[rev-vdW-DF2] WRe3O12 in Pmm2: formation enthalpy = -1.70 eV atom⁻¹
[LDA] In2GaAlP4 in R3m: formation enthalpy = -0.35 eV atom⁻¹
[GGA-PBEsol] TaWS2Se2, sheet: formation enthalpy = -0.83 eV atom⁻¹
[GGA-PBE] HfWO5 in Pmn2_1 (remark: doubtful: it includes the strain energy of another functional's geometry): formation enthalpy = -2.71 eV atom⁻¹
[GGA-PBE] Ni2Co3AgAl6 in P-3m1: formation enthalpy = -0.42 eV atom⁻¹
[r2SCAN+rVV10] ordered ReS1.5Te0.5 in Imm2 (remark: doubtful: it includes the strain energy of another functional's geometry): formation enthalpy = -0.27 eV atom⁻¹
[LDA] In5AlSbPAs4 in Pm (remark: doubtful: it includes the strain energy of another functional's geometry): formation enthalpy = -0.18 eV atom⁻¹
[r2SCAN+rVV10] Cs2PdI6 in I4/mmm: formation enthalpy = -1.19 eV atom⁻¹
[PBE+U] Cs3V3C2O12 in P-62m: formation enthalpy = -2.10 eV atom⁻¹
[GGA-PBE] TiVO4 in P2: formation enthalpy = -2.68 eV atom⁻¹
[MACE-MPA-0 (machine-learned potential)] BaCaSn2O6 in Fm-3m: formation enthalpy = -2.27 eV atom⁻¹
[LAK] TiV2NbO8 in Cmm2 (remark: doubtful: it includes the strain energy of another functional's geometry): formation enthalpy = -3.02 eV atom⁻¹